First-principles data

## rhombohedral In3Te4 (No. 166), dilute Si impurity
r2SCAN+rVV10 results
remark: it replaces In; with a chemical potential of -0.52 eV for the replaced atom
impurity solution energy relative to its pure element: 0.65 eV

## hexagonal CoRu7 (No. 187), dilute Mn impurity
r2SCAN results
remark: it replaces Co; with a chemical potential of 0.0 eV for the replaced atom
impurity solution energy relative to its pure element: -0.52 eV

## hexagonal AlTi4N3 (No. 194), dilute Cu impurity
r2SCAN results
remark: it replaces Al; with a chemical potential of -0.69 eV for the replaced atom
impurity solution energy relative to its pure element: 0.55 eV

## B2 MnNi (No. 221), dilute Ba impurity
r2SCAN results
remark: it replaces Mn; with a chemical potential of -0.47 eV for the replaced atom
impurity solution energy relative to its pure element: 4.51 eV

## hexagonal ScNiSn (No. 189), dilute Al impurity
r2SCAN results
remark: it replaces Sn; with a chemical potential of -0.47 eV for the replaced atom
impurity solution energy relative to its pure element: -0.53 eV

## filled skutterudite LaRu4Sb12, dilute Al impurity
r2SCAN results
remark: it replaces Ru; with a chemical potential of -0.98 eV for the replaced atom
impurity solution energy relative to its pure element: 0.15 eV

## D019 WCo3 (No. 194), dilute P impurity
r2SCAN results
remark: it replaces Co; with a chemical potential of 0.0 eV for the replaced atom
impurity solution energy relative to its pure element: -0.49 eV

## isoferroplatinum (FePt3), dilute Al impurity
r2SCAN results
remark: it replaces Fe; with a chemical potential of -0.96 eV for the replaced atom
impurity solution energy relative to its pure element: -2.63 eV

## 2H graphite (C), dilute S impurity
r2SCAN+rVV10 results
remark: it replaces C
impurity solution energy relative to its pure element: 4.19 eV
solution enthalpy at the solid solubility limit: 4.19 eV
volume change of the host lattice: 6.1 Å³ per solute atom
strongest solute–vacancy binding energy among neighboring sites: 4.55 eV

## tetragonal Gd2BiO2 (No. 139), dilute Cr impurity
r2SCAN results
remark: it replaces Bi; with a chemical potential of -1.4 eV for the replaced atom
impurity solution energy relative to its pure element: 1.10 eV

## orthorhombic FeAl6 (No. 63), dilute Zr impurity
r2SCAN results
remark: it replaces Al; with a chemical potential of 0.0 eV for the replaced atom
impurity solution energy relative to its pure element: -0.77 eV

## cubic Ta3Ni20B6 (No. 225), dilute Si impurity
r2SCAN results
remark: it replaces Ta; with a chemical potential of -1.67 eV for the replaced atom
impurity solution energy relative to its pure element: -1.12 eV